Simulation summary

| crystal | space group | case | method | remark | result |
|---|---|---|---|---|---|
| clean AlN(10-10) | - | band of the C-H stretch of CH3 bonded to N (the highest in wavenumber of 6 such; one mode per cell) at the reacting site after the step Hf(NMe2)4 → Hf(NMe2)3* + NMe2*, 0.9 nm² cell | HSE06-D3(BJ) | the product may have lower forms | ν̃_harm 3240 cm⁻¹ |
| α-cristobalite SiO$_2$(101) surface with 4.9 single silanol groups per nm² | - | band of the symmetric N-C stretch of CH3 bonded to N (3 modes per cell) at the reacting site before the step O-Mo(NMe2)3* → O-MoH(NMe2)2* + MeN=CH2 (earlier: Mo(NMe2)4 binds at O-H and loses NMe2 as HNMe2), 1.6 nm² cell | r2SCAN+rVV10 | such values missed their lab check in r2SCAN+rVV10 | intensity-weighted band centre (harmonic) 943 cm⁻¹; harmonic frequency of the deuterated isotopologue (D replacing H) 818 cm⁻¹ |
| aminated monoclinic HfO2(001), with 3.8 bridging NH2 and 3.8 bridging OH per nm² | - | band of the rock of NH2 bonded to two Hf (one mode per cell) at the reacting site after the step N-H* + MoO2Cl2 → N-MoO2Cl* + HCl, 1.1 nm² cell | r2SCAN+rVV10 | such values missed their lab check in r2SCAN+rVV10; the product may have lower forms | ν̃_harm 572 cm⁻¹ |
| cubic InP | F-43m, no. 216 | O$_{P}$–P$_{In}$ pair, charge +3, C3v symmetry, local vibrational mode: the 3rd highest of 5 found about its light atoms | PBEsol at r2SCAN's lattice | may lie within the host's longitudinal optical band | harmonic vibrational frequency (64-site supercell, single k-point) 350 cm⁻¹ |
| GaN(0001), with OH on three in four of the top Ga atoms and H2O on the rest | - | band of the Ga-O stretch of OH2 bonded to Ga (mixed with the torsion of OH bonded to Ga; 4 modes per cell), 1.0 nm² cell | rev-vdW-DF2 | the slab has an unscreened polarization field | intensity-weighted band centre (harmonic) 466 cm⁻¹ |
| Si(001)-(2×1):H surface (termination intact outside the sites involved) | - | band of the antisymmetric Si-C stretch of C bonded to four Si (mixed with the Si-Cl stretch of Cl bonded to Si; the lower in wavenumber of 2 such; one mode per cell) at the reacting site after the step SiH2Cl2(g) → SiH2Cl* + Cl* (at the two atoms of one dimer (bare Si and bare C)), 2.4 nm² cell | DFT-PBEsol | the product may have lower forms | ν̃_harm 584 cm⁻¹ |
| Mo(110) (clean) | - | band of the Si-C stretch of CH3 bonded to Si (one mode per cell) at the reacting site after the step SiHMe3 → SiMe3* + H*, 1.1 nm² cell | DFT-PBEsol | such values missed their lab check in r2SCAN+rVV10; the product may have lower forms | ν̃_harm 651 cm⁻¹ |
| amorphous InGaZnO4 with 6.9 OH per nm² | - | band of the Ti-Cl stretch of Cl bonded to Ti (mixed with the Ti-O stretch of OH bonded to Ga and Ti; the higher in wavenumber of 2 such; one mode per cell) at the reacting site after the step O-H* + TiCl4 → O-TiCl3* + HCl, 1.2 nm² cell | rev-vdW-DF2 | such values missed their lab check in r2SCAN+rVV10; one small patch, and a learned potential made the glass; the product may have lower forms | ν̃_harm 404 cm⁻¹ |
| Ge-I | - | N$_{Ge}$–F$_{i}$ pair, at the measured lattice, charge 0, C1 but nearly Cs symmetry, local vibrational mode: the 3rd highest of 4 | DFT-PBEsol | the structure may be metastable in r2SCAN | harmonic vibrational frequency (64-site supercell, single k-point) 539 cm⁻¹ |
| β-phase Si$_3$N$_4$ (0001) surface with areal densities of 6.0 OH/nm² and 6.0 NH/nm² | - | band of the O-H stretch of hydrogen-bonded OH bonded to Si (one mode per cell) at the reacting site after the step O-H* + SiMe3(NMe2) → O-SiMe3* + HNMe2, 1.5 nm² cell | DFT-PBEsol | such values missed their lab check in r2SCAN+rVV10; the product may have lower forms | ν̃_harm 3182 cm⁻¹ |
| zinc-blende GaAs | - | As$_{Ga}$–H$_{i}$ pair, charge -1, C3v symmetry, local vibrational mode: the highest of 2, mainly a stretch of As-H | HSE06 at r2SCAN's lattice | - | harmonic vibrational frequency (64-site supercell, single k-point) 1872 cm⁻¹ |
| CuAu-I ordered InGaAs$_2$ | P-4m2, no. 115 | Si$_{Ga}$–Zn$_{Ga}$ pair, In and Ga in alternate (001) planes (the real alloy is mostly random), charge 0, Cs symmetry, local vibrational mode: the 3rd highest of 3 | RPBE at r2SCAN's lattice | - | harmonic vibrational frequency (64-site supercell, single k-point) 348 cm⁻¹ |
| zinc-blende SiGe | - | P$_{Ge}$–O$_{i}$ pair, an ordered alloy, charge -1, C2v symmetry, local vibrational mode: the 2nd highest of 8 | RPBE at r2SCAN's lattice | - | harmonic vibrational frequency (64-site supercell, single k-point) 547 cm⁻¹ |
| bare Ir(111) | - | band of the C-H stretch of CH3 bonded to N (the 3rd highest in wavenumber of 3 such; one mode per cell) at the reacting site before the step NMe2* + H* → HNMe2 (earlier: HNMe2 dissociates at a bond to H), 1.0 nm² cell | DFT-PBEsol | such values missed their lab check in r2SCAN+rVV10 | ν̃_harm 2684 cm⁻¹ |
| Rh(111) (clean) | - | band of the symmetric Rh-C stretch of C bonded to O and three Rh (mixed with the motion of the slab's own bonds; one mode per cell) at the reacting site after the step Ni(CO)4 → Ni(CO)3* + CO*, 1.0 nm² cell | rev-vdW-DF2 | such values missed their lab check in r2SCAN+rVV10; the product may have lower forms | ν̃_harm 376 cm⁻¹ |
| Ru(0001) (clean) | - | band of the W-C stretch of C bonded to O and W (mixed with the skeletal bend at C bonded to O and Ru; 2 modes per cell) at the reacting site after the step W(CO)5* → W(CO)4* + CO* (earlier: W(CO)6 dissociates at its bond to CO), 1.0 nm² cell | DFT-PBEsol | such values missed their lab check in r2SCAN+rVV10; the product may have lower forms | intensity-weighted band centre (harmonic) 432 cm⁻¹ |